First-principles data

Calculations on ordered TiGe$_{0.5}$Si$_{1.5}$ (Amm2) with DFT (r2SCAN) yield a V/N of 14.7 A^3/atom.